First-principles data

[r2SCAN] trinickel silicide (Pm-3m), L12 structure, in tension along [100], other stresses relaxed (remark: run without spin, though a magnetic state lies lower at the highest stress; past the first instability in r2SCAN): d(Ni–Ni) (most elongated Ni–Ni bond, tensile strain ε = 20%) = 2.660 Å, d(Ni–Ni) (most elongated Ni–Ni bond, tensile strain ε = 22.5%) = 2.691 Å, d(Ni–Ni) (most elongated Ni–Ni bond, tensile strain ε = 25%) = 2.723 Å, d(Ni–Ni) (most elongated Ni–Ni bond, tensile strain ε = 27.5%) = 2.754 Å, d(Ni–Ni) (most elongated Ni–Ni bond, tensile strain ε = 30%) = 2.786 Å, d(Ni–Ni) (most elongated Ni–Ni bond, tensile strain ε = 32.5%) = 2.819 Å